cubic ZrO2(110) on top of In2O3(110) by r2SCAN+rVV10 -> work per unit area to separate the interface into two free surfaces 2.92 J m-2, smallest cross-interface atomic separation 2.09 angstrom, potential step due to the interface dipole -0.29 eV
Y2SiO5(20-1) on top of Nb(110) by r2SCAN+rVV10 (remark: this method missed its lab check) -> out-of-plane static dielectric constant of the film 11.0
P21/c HfO2(10-1) on P4/mmm TiAl(101) by r2SCAN+rVV10 (remark: an idealized interface; this method failed its lab check) -> frozen-ion A/C of the interface -0.6 m²/F, additional equivalent oxide thickness (EOT) with clamped ions -0.2 angstrom
film of a-Sr0.7Sc0.3O1.15 on 4H-SiC by r2SCAN with hybrid band edges (remark: a learned potential made the glass) -> valence band offset (barrier for holes from 4H-SiC into Sr0.7Sc0.3O1.15) 1.89 eV
a-Al2O3 covered by crystalline AlMo, with 4.5 interfacial O atoms per nm² by DFT (r2SCAN) (remark: a learned potential made the glass; this method failed its lab check) -> effective workfunction Φ_eff 3.889 eV
AuZn(100) on hexagonal CdS(11-20) by r2SCAN+rVV10 with HSE06 band edges (remark: this method failed a lab check: a barrier's change between two metals on one substrate) -> electron barrier height 0.58 eV, hole barrier height 1.61 eV
C substituting for As at the Pd(001)/GaAs(001) interface, 1.56 × 10¹⁴ atoms per square centimeter by hybrid DFT (HSE06) (remark: the reference site may not be converged; an idealized interface; the same calculation in r2SCAN failed its lab check on Si and Ge) -> energy of segregation to the interface from within GaAs -0.91 eV
film of a-B0.9Nb0.1O1.6 on GaN by r2SCAN with hybrid band edges (remark: a learned potential made the glass) -> valence band offset (barrier for holes from GaN into B0.9Nb0.1O1.6) 2.28 eV